Calculated properties

| compound | space group | theory | elastic constant C13 [GPa] | elastic constant C33 [GPa] | elastic constant C44 [GPa] | Drude plasma energy (mean over directions) [eV] | Drude plasma energy (along c) [eV] | resistivity times mean free path, ρλ (mean over directions) [10⁻¹⁶ Ω m²] |
|---|---|---|---|---|---|---|---|---|
| IrHfGe | P-6m2 | GGA-PBEsol | 107.7 | 286.0 | 80.81 | 5.006 | 6.217 | 10.16 |